Computed values

gas-phase abstraction reaction of GeCl4 with SiH3 to give GeCl3 and SiH3Cl; ωB97X-D3(BJ); Si-Cl distance (new bond in the second product): 2.05 Å; Si-Cl Mayer bond order (new bond in the second product): 1.13; Hirshfeld charge on the Si in the second product: 0.34 e
amorphous In-Ga-Zn oxide (In:Ga:Zn = 2:1:1), O atom (bonded to 1 In, 1 Ga and 1 Zn; 3.25 Å from the defect) at an O vacancy (charge +2; the missing O was bonded to 1 In, 1 Ga and 1 Zn; nearest metals Ga at 2.1 Å, Zn at 2.1 Å, In at 2.3 Å, In at 3.7 Å and In at 3.8 Å); LAK on r²SCAN geometries (remark: such values missed their lab check; a learned potential made the glass); quadrupole coupling C_Q of ¹⁷O: 5.31 MHz
F ligand detachment on Al-terminated Al3Ti(110) (Al(CH3CH(CH2)CH3)F → Al(CH3CH(CH2)CH3) + F, all species adsorbed); rev-vdW-DF2 (remark: this method puts whole depositions too far uphill); reaction energy (each species adsorbed separately): 0.44 eV
BuSH adsorbed on bare β-Mo2N(001), molecular adsorbate, areal density 0.69 nm⁻²; r²SCAN+rVV10 (remark: the surface is metastable, as it has a lower form; at best metastable, as a reacted form is lower in r2SCAN+rVV10); net Bader charge on the adsorbate: -0.08 e; work function change on adsorption: -0.61 eV
Al,Ta-codoped polar orthorhombic ZrO2 (Pca2₁) with 6.25% Al and 6.25% Ta on the cation sites, zero pressure, one Zr28Al2Ta2O64 SQS; LDA (remark: not checked against measurements); lattice constant a: 5.208 Å; lattice constant b: 4.977 Å; lattice constant c: 5.005 Å
NbH + H channel of gas-phase NbH2 dissociation; r²SCAN-D4//ωB97X-D3(BJ) (remark: not checked against measurements); bond dissociation energy at 0 K: 2.62 eV
D024 ZrPt3 (P63/mmc), r2SCAN structure; PBEsol + Boltzmann transport with a constant mean free path (remark: the same calculation in r2SCAN missed its lab check; a component's sign depends on the scattering that is assumed; so anisotropic that a polycrystal's value can lie far from the mean); ordinary weak-field Hall coefficient at 295 K (negative if electron-like) (field along a): -10.5 ×10⁻¹⁰ m³/C; ordinary weak-field Hall coefficient at 295 K (negative if electron-like) (field along c): 36.0 ×10⁻¹⁰ m³/C; ordinary weak-field Hall coefficient at 295 K (negative if electron-like) (averaged over directions): 5.00 ×10⁻¹⁰ m³/C
Fe(OH)(H2O)5⁺ (aq), octahedral geometry, quintet state; B3LYP-D4/C-PCM with 12 explicit outer waters; mean bond length from Fe to hydroxide: 2.022 Å; mean bond length from Fe to water: 2.217 Å; mean number of hydrogen bonds donated to the outer waters: 10.7; mean number of hydrogen bonds accepted from the outer waters: 4.7
monoclinic ZrO2 (P2_1/c), C–H defect pair (C_{O}–H_{i}), charge +1, at a 3-fold site of O, C1 symmetry, local vibrational mode: the 3rd highest of 3, mainly a stretch of O-C; r2SCAN (remark: its lab check passed, but had no case like this); harmonic wavenumber: 866 cm-1; harmonic wavenumber (¹³C in place of ¹²C at the defect's C): 845 cm-1; harmonic wavenumber (¹⁸O in place of ¹⁶O at an O 1.50 Å from the defect's C): 851 cm-1
gas-phase dissociation MoCl2(OMe) → MoCl(OMe) + Cl; B2GP-PLYP-D3(BJ)//ωB97X-D3(BJ) (remark: not checked against measurements); bond dissociation energy at 0 K: 4.26 eV
TiN (Fm-3m), free-standing 1.1 nm thick (111) film, 9 atomic layers, both faces Ti-terminated; RPBE on rescaled r²SCAN geometries (remark: this method missed its lab check on elements' work functions); work function: 4.33 eV
bare alpha-Al2O3 (0001), surface Al atom (bonded to 3 O, and to N of the adsorbate; 0.5 Å above the adsorbate-free surface's top heavy atom) beside the adsorbed product of the step SiMe2(NMe2)2 → SiMe2(NMe2)* + NMe2*, adsorbate coverage of 0.73 per nm²; PBEsol ΔSCF on r²SCAN+rVV10 geometries (remark: its lab check passed, but had no case like this; its calibration, in a metal, may not carry over; the product may have lower forms); core-level Al 2p3/2 binding energy (from the vacuum level of the adsorbate-free surface, calibrated to one measured line): 77.10 eV